First-principles data

Calculations on La2AlPtGe2 (Pc, No. 7) with DFT (PBEsol) yield a D(E) averaged from about 0.4 eV below to about 0.4 eV above E_F of 0.601 states/eV per atom, a maximum zone-centre phonon frequency ω_max of the modelled cell of 356.9 cm⁻¹ and an energy of mixing ΔE_mix (reference states: LaAlGe and LaPtGe, both in space group I41md) of 21.84 meV/atom. Calculations on Y2TiAl9 (P-3m1, No. 164) with rSCAN yield a D(E) averaged from about 0.4 eV below to about 0.4 eV above E_F of 0.310 states/eV per atom. Calculations on Ni9GaGe2 (P-3m1, No. 164) with mBEEF yield a D(E) averaged from about 0.4 eV below to about 0.4 eV above E_F of 0.545 states/eV per atom, a spin polarization ratio near the Fermi energy of -36.89 % and a highest spin magnetic moment among all atomic sites of 0.227 Bohr magnetons. With HSE06+D3(BJ), we obtain for HfSnTe3S (P-1, No. 2) a D(E) averaged from about 0.4 eV below to about 0.4 eV above E_F of 0.290 states/eV per atom. Calculations on CaIn4Bi2 (C2/m, No. 12) with vdW-DF3-opt2 yield a D(E) averaged from about 0.4 eV below to about 0.4 eV above E_F of 0.495 states/eV per atom. With DFT (r2SCAN), we obtain for SrCaRh3Zn (R3m) a D(E) averaged from about 0.4 eV below to about 0.4 eV above E_F of 0.799 states/eV per atom, a maximum zone-centre phonon frequency ω_max of the modelled cell of 231.5 cm⁻¹ and an energy of mixing ΔE_mix (reference states: Sr2Rh3Zn and Ca2Rh3Zn, both in space group R-3m) of 9.319 meV/atom. With DFT (r2SCAN), we obtain for PdCd2Au (Fmmm, No. 69) a D(E) averaged from about 0.4 eV below to about 0.4 eV above E_F of 0.327 states/eV per atom and a maximum zone-centre phonon frequency ω_max of the modelled cell of 165.9 cm⁻¹. With DFT (r2SCAN), we obtain for dititanium carbide (P-3m1, No. 164) a D(E) averaged from about 0.4 eV below to about 0.4 eV above E_F of 0.777 states/eV per atom and a maximum zone-centre phonon frequency ω_max of the modelled cell of 656.4 cm⁻¹. Calculations on gray tin (tin) with SCAN yield a D(E) averaged from about 0.4 eV below to about 0.4 eV above E_F of 0.089 states/eV per atom. Calculations on V2Pd8NiRu (C2/m) (+2.4% uniaxial strain along [010], other dimensions held) with DFT (r2SCAN) yield a D(E) averaged from about 0.4 eV below to about 0.4 eV above E_F of 1.094 states/eV per atom, a strain energy per atom of 7.480 meV/atom and a σ_uniaxial (tensile > 0) of 6.768 GPa. In experiments on CrPt (CuAu (L1_0) type, P4/mmm), the ordered moment is 2.24 μB (for Cr, 298 K, neutron diffraction). Calculations on L10 CrPt with DFT (LDA) yield a D(E) averaged from about 0.4 eV below to about 0.4 eV above E_F of 0.969 states/eV per atom and a highest spin magnetic moment among all atomic sites of 1.433 Bohr magnetons. Calculations on Si5C (P-6m2, No. 187) (ε_[1-100] = -2%, uniaxial) with SCAN yield a D(E) averaged from about 0.4 eV below to about 0.4 eV above E_F of 0.109 states/eV per atom. Calculations on HfTi2Pt9 (P-3m1, No. 164) with vdW-DF-C09 yield a D(E) averaged from about 0.4 eV below to about 0.4 eV above E_F of 0.584 states/eV per atom. As measured, WN (phase not stated) has a Young's modulus of 390 GPa (single crystal). Calculations on delta-tungsten mononitride with DFT (PBEsol) yield a D(E) averaged from about 0.4 eV below to about 0.4 eV above E_F of 0.500 states/eV per atom, an isotropic shear modulus μ (Hill approximation) of 176.3 GPa, a Young's modulus (Voigt–Reuss–Hill average) of 462.4 GPa, an elastic modulus C11 of 685.4 GPa, an elastic modulus C12 of 208.2 GPa and an elastic modulus C13 of 292.0 GPa. Calculations on MoCo2NiAl2 (I4mm, No. 107) with DFT (PBEsol) yield a D(E) averaged from about 0.4 eV below to about 0.4 eV above E_F of 0.690 states/eV per atom, a spin polarization ratio near the Fermi energy of 3.19 %, an isotropic shear modulus μ (Hill approximation) of 97.35 GPa, a Young's modulus (Voigt–Reuss–Hill average) of 253.1 GPa, a maximum zone-centre phonon frequency ω_max of the modelled cell of 407.0 cm⁻¹ and a highest spin magnetic moment among all atomic sites of 0.412 Bohr magnetons. As measured, unstrained MnPd (CuAuI type, P4/mmm) has an ordered moment of 4.4 μB (for Mn, 298 K, neutron diffraction). Calculations on L10 MnPd (P4/mmm, No. 123) (ε_[110] = -2.25%, uniaxial) with hybrid DFT (HSE06) yield a D(E) averaged from about 0.4 eV below to about 0.4 eV above E_F of 0.336 states/eV per atom, a maximum zone-centre phonon frequency ω_max of the modelled cell of 209.6 cm⁻¹, a highest spin magnetic moment among all atomic sites of 4.509 Bohr magnetons, a strain energy per atom of 3.906 meV/atom and a σ_uniaxial (tensile > 0) of -3.676 GPa. With SCAN+rVV10, we obtain for Ru2Rh4In5Ga (I4mm, No. 107) (ε_[110] = +1%, uniaxial) a D(E) averaged from about 0.4 eV below to about 0.4 eV above E_F of 0.378 states/eV per atom. Calculations on TiSi4TaC6 (P3m1, No. 156) (+2.4% (10-10) biaxial strain, out-of-plane dimension fixed) with N12 (remark: doubtful: the average over energy may be far from the value at the Fermi level itself, and can even change the other way) yield a D(E) averaged from about 0.4 eV below to about 0.4 eV above E_F of 0.189 states/eV per atom. Calculations on CuNiBi2In8 (I4/mmm) with DFT (PBEsol) yield a D(E) averaged from about 0.4 eV below to about 0.4 eV above E_F of 0.447 states/eV per atom, an isotropic shear modulus μ (Hill approximation) of 14.02 GPa, a Young's modulus (Voigt–Reuss–Hill average) of 38.73 GPa, a maximum zone-centre phonon frequency ω_max of the modelled cell of 177.1 cm⁻¹, an energy of mixing ΔE_mix (reference states: NiBiIn4 and CuBiIn4, both in space group P4/mmm) of 0.018 meV/atom and a ν_H of 0.381. With SG4, we obtain for Hf2ZrIn9 (Fmmm, No. 69) a D(E) averaged from about 0.4 eV below to about 0.4 eV above E_F of 0.367 states/eV per atom and an energy of mixing ΔE_mix (reference states: ZrIn3 and HfIn3, both in space group I4/mmm) of -0.359 meV/atom. Calculations on Co2AlSi (P4/mmm, No. 123) with PBEsol+SOC yield a D(E) averaged from about 0.4 eV below to about 0.4 eV above E_F of 0.477 states/eV per atom, a highest spin magnetic moment among all atomic sites of 0.579 Bohr magnetons and a max. abs. orbital moment on a single atom of 0.015 Bohr magnetons. With OFR2, we obtain for Mg5CdPt4Au2 (I4/mmm, No. 139) (at a pressure of 15 GPa) (remark: doubtful) a D(E) averaged from about 0.4 eV below to about 0.4 eV above E_F of 0.223 states/eV per atom. Calculations on Fe3CoS4 (I-42m, No. 121) with r2SCAN+D3(BJ) yield a D(E) averaged from about 0.4 eV below to about 0.4 eV above E_F of 0.398 states/eV per atom, a maximum zone-centre phonon frequency ω_max of the modelled cell of 443.6 cm⁻¹ and an energy of mixing ΔE_mix (reference states: FeS and CoS, both in space group P4/nmm) of -31.07 meV/atom. Calculations on TaVGe (P4/nmm, No. 129) with mBEEF yield a D(E) averaged from about 0.4 eV below to about 0.4 eV above E_F of 0.525 states/eV per atom.